At the transition-state theory on ωB97M-V//r2SCAN+rVV10 level, the reaction O-H* + HfCl4 → O-HfCl3* + HCl at a full inhibitor layer of phenylphosphonic acid (bound by PhPO3H2 + OH* → PC6H5O3* + H* + H2O; 3.3 per nm²) on a-HfO2 with an OH site density of 6.7 sites/nm² (1.19 nm² surface unit cell, gas-phase pressure of 10 Pa) (remark: not checked against measurements; an unconfirmed saddle; one patch of a glass that a learned potential made; with estimated vibrations) shows a log10 of the net rate per site in s⁻¹, ignoring competing reactions (150 °C) of -1.2, a log10 of the net rate per site in s⁻¹, ignoring competing reactions (250 °C) of 0.3 and a log10 of the net rate per site in s⁻¹, ignoring competing reactions (350 °C) of 0.0.
According to rev-vdW-DF2//r2SCAN+rVV10, the reaction MoO2(acac)2 → MoO2(acac)* + acac* (MoO2(acac)2 = bis(acetylacetonato)dioxomolybdenum) on bare Ru(0001) (1.57 nm² cell) (remark: r2SCAN+rVV10 missed its lab check on barriers; a higher saddle may lie on the way; an unconfirmed saddle) has a transition-state energy (relative to the separated reactants) of -2.64 eV.
At the HSE06-D3(BJ)//r2SCAN+rVV10 level, tetrakis(dimethylamido)hafnium adsorbed on a full inhibitor layer of aniline (bound by aniline → aniline*; 0.9 per nm²) on a-Al2O3 with 7.2 F/nm² (1.11 nm² supercell) (remark: not checked against measurements; one patch of a glass that a learned potential made; the slab has a lower form) shows a molecular adsorption energy (negative if bound) of -1.50 eV.
According to rev-vdW-DF2//r2SCAN+rVV10, the reaction Ru(C5H5)* + H2 → RuH(C5H5)* + H* (with that H on an atom that held the fragment) on a-TiO2 with 4.1 OH nm⁻², bearing O-Ru(C5H5)* from O-H* + RuCp2 → O-Ru(C5H5)* + CpH (1.46 nm² supercell) (remark: not checked against measurements; one patch of a glass that a learned potential made; the path runs on past a lower product) has a reaction energy (from the separated reactants to the adsorbed products) of 0.22 eV.
According to transition-state theory on r2SCAN+rVV10, the reaction ZrCp(NMe2)3 → Zr(C5H5)(NMe2)2* + NMe2* (ZrCp(NMe2)3 = (cyclopentadienyl)tris(dimethylamido)zirconium) at a full inhibitor layer of aniline (bound by aniline → C6H6N* + ½ H2; 4.5 per nm²) on clean (100)-oriented TiN surface (1.78 nm² surface unit cell, gas-phase pressure of 10 Pa) (remark: not checked against measurements; from a constrained structure, not a true saddle; its electronic state is in doubt; the inhibitors move aside, over an unknown barrier; with estimated vibrations) has a Arrhenius activation energy of the reaction from the adsorbed state (250 °C) of 4.77 eV, a log10 of the prefactor of the reaction from the adsorbed state in s⁻¹ (250 °C) of 8.1 and a log10 of the rate constant of the reaction from the adsorbed state in s⁻¹ (250 °C) of -37.9.
At the optB88-vdW//r2SCAN+rVV10 level, W(CO)6 adsorbed on a full inhibitor layer of aniline (bound by aniline → C6H6N* + ½ H2; 2.7 per nm²) on clean W(110) surface (1.48 nm² supercell) (remark: not checked against measurements) shows a molecular adsorption energy (negative if bound) of -0.71 eV.
According to optB88-vdW//r2SCAN+rVV10, the reaction SiMe2(NMe2)2 → SiMe2(NMe2)* + NMe2* (SiMe2(NMe2)2 = bis(dimethylamino)dimethylsilane) on bare TaN(100), cubic phase, distorted (1.54 nm² supercell) (remark: not checked against measurements; a structure isn't fully relaxed; its electronic state is in doubt; the ideal slab's distortion is peculiar to this cell) has a reaction energy (from the separated reactants to the adsorbed products) of -2.20 eV.
According to optB88-vdW//r2SCAN+rVV10, MoO2Cl2 adsorbed on a full inhibitor layer of 3-hexyne (bound by hexyne + H* → C6H11*; 2.7 per nm²) on amorphous WO3, OH coverage 4.1 nm⁻² (native WOx model) (1.46 nm² supercell) (remark: not checked against measurements; one patch of a glass that a learned potential made) has a molecular adsorption energy (negative if bound) of -0.66 eV.
At the r2SCAN+rVV10 level, the reaction N-H* + MoOCl4 → N-MoCl4(OH)* on (101) surface of α-cristobalite SiO2 at a coverage of 4.9 NH2 nm⁻² (1.63 nm² supercell) (remark: this method missed its lab check on barriers; other bonds change too; the saddle may be that of another motion; the slab has a lower form; the surface is metastable, as it has a lower form) shows an activation barrier (from the adsorbed state) of 1.51 eV and a transition-state energy (relative to the separated reactants) of 0.23 eV.
At the transition-state theory on r2SCAN+rVV10 level, the reaction AlMe2(OiPr) → AlMe(OiPr)* + Me* (AlMe2(OiPr) = isopropoxodimethylaluminium) at a full inhibitor layer of acetylacetone (enol) (bound by Hacac → C5H7O2* + ½ H2; 2.7 per nm²) on clean Cu(111) surface (1.48 nm² surface unit cell, gas-phase pressure of 10 Pa) (remark: not checked against measurements; from a constrained structure, not a true saddle; the inhibitors move aside, over an unknown barrier; the product can fall back, so it assumes a further step that takes 1 s; the top may be a constrained point on the way into the layer; with estimated vibrations) shows a log10 of the net rate per site in s⁻¹, ignoring competing reactions (150 °C) of -0.9.
At the r2SCAN+rVV10 level, the reaction MoOCl3* + H2 → MoHCl3(OH)* on monoclinic ZrO2(-111) terminated by 4.5 bridging OH per nm² and carrying the product of the step O-H* + MoOCl4 → O-MoOCl3* + HCl (1.33 nm² supercell) shows a Bader charge of the reacting Mo atom at the transition state of 2.53 e and a Bader charge of the reacting O atom at the transition state of -1.12 e.